Calculated properties

| formula | symmetry | method | result |
|---|---|---|---|
| GaSiPS | P3m1, #156 | HSE06 | calculated band gap 1.71 eV |
| LaPdAl$_6$ | P4/mmm, #123 | r2SCAN | electrons per atom (filled shells, Al 3p) 2.1; band centre from the Fermi level (filled shells, Al 3p) -3.34 eV |
| SrAu$_2$Sn | Pnma, #62 | r2SCAN | interband ε2 (0.5 eV) 38; interband ε2 (0.75 eV) 35; interband ε2 (1 eV) 29; interband ε2 (1.25 eV) 31; interband ε2 (1.5 eV) 33; interband ε2 (2 eV) 21 |
| Li6Zr2O7 | C2/c | r2SCAN | distance to the next valence band 0.00 eV |
| Nd$_3$Co$_{13}$B$_2$ | P6/mmm, #191 | r2SCAN | unscreened plasma energy of free electrons 3.02 eV; least unscreened plasma energy over polarisations 2.90 eV; lowest plasmon 13.74 eV; plasmonic quality −ε1/ε2 at 633 nm 0.22; sunlight absorbed by an opaque piece 37 %; daylight through a 10 nm film 22 % |
| K6BrCl5 | C2/m | r2SCAN+rVV10 shifted to the HSE06 gap | onset of direct absorption at 1 per μm 6.30 eV; calculated onset above band gap 0.03 eV; onset of direct absorption at 10 per μm 7.12 eV; direct absorption at 589 nm 0.00 per μm; efficiency of an ideal solar cell 0.5 μm thick by direct absorption 0.0 % |
| NbPd$_{14}$In | P4/mmm, #123 | r2SCAN | interband ε2 (3 eV) 13; interband ε2 (5 eV) 5.6 |
| BeP$_2$O$_6$ (beryllium metaphosphate) | P2$_1$/c, #14 | r2SCAN | formation energy -2.50 eV per atom |
| Cu$_3$Ag | C2/c, #15 | r2SCAN | nearest neighbours (Cu–Cu) 2.49 Å; nearest neighbours (Cu–Ag) 2.60 Å |
| Co4AsP3 | Pm | r2SCAN | log moment slope with log volume 1.74; hydrostatic bulk modulus 187 GPa |
| CoAl$_5$ | Pmma, #51 | r2SCAN | absorption of a small sphere in water (400 to 700 nm) 8.8 μm²/μm³; absorption of a small sphere in water (700 to 1350 nm) 3.5 μm²/μm³ |
| Ti(SO$_4$)$_2$ (titanium(IV) sulfate) | R3, #146 | HSE06 | calculated least direct gap 3.99 eV; calculated band gap with spin-orbit coupling 3.96 eV |
| Li$_3$TaO$_4$ (lithium orthotantalate) | C2/m, #12 | r2SCAN | electron density of states mass 2.2 m_e; effective density of conduction states at 300 K 8e+19 per cm³; distance to the next conduction band 2.28 eV; hole mass 1.5 m_e; hole density of states mass 2.5 m_e; effective density of valence states at 300 K 1e+20 per cm³ |
| Y4GeSiC | Cmcm | r2SCAN | band centre from the Fermi level (filled shells, Si 3p) -1.92 eV; electrons per atom (filled shells, C 2p) 3.3; band centre from the Fermi level (filled shells, C 2p) -2.40 eV |
| SrNiPdO4 | Imma | r2SCAN+U | effective density of valence states at 300 K 3.2e+19 per cm³; distance to the next valence band of its spin 0.31 eV; distance to the valence top of the other spin 1.03 eV |
| Rb$_2$HfI$_5$Br | I4mm, #107 | r2SCAN+rVV10 shifted to the HSE06 gap | refractive index at 589 nm (across c) 2.18; refractive index at 589 nm (along c) 2.15 |